GGA-PBEsol predicts that InNb2TiSc2 (P4/mmm) has a mass density of 6.11 g/cm3, a formation energy with respect to competing phases of 112 meV/atom and a total DOS at the Fermi energy of 0.89 per eV per atom. r2SCAN+U predicts that Ta3HfCu2AgO11 (C2/c) has a mass density of 8.60 g/cm3. r2SCAN+rVV10 gives Na2S3 (Cmc21) a mass density of 2.27 g/cm3, a formation energy with respect to competing phases of 23 meV/atom and an energy of cohesion of 3.11 eV atom⁻¹. r²SCAN gives Ca4BaSe5 (R-3m) a mass density of 4.10 g/cm3, a formation energy with respect to competing phases of 29 meV/atom and an energy of cohesion of 4.61 eV atom⁻¹.